Computed values

| Crystal | Symmetry | System | Functional | Remark | ¹⁷O isotropic hyperfine coupling constant [MHz] | A_dip(¹⁷O) (A∥ = A_iso + 2A_dip) [MHz] |
|---|---|---|---|---|---|---|
| monoclinic zirconium dioxide | #14 | Pd substituting for Zr (Pd_Zr), charge -1, spin 1/2, about C1 symmetry, nucleus: O with 1 Pd at 1.97 Å and 2 Zr at 2.03 to 2.13 Å, 1.97 Å from the atom with the most spin | r2SCAN on HSE06 geometries | in a test radical the isotropic part was over 25% off the all-electron value | -14.0 | -3.21 |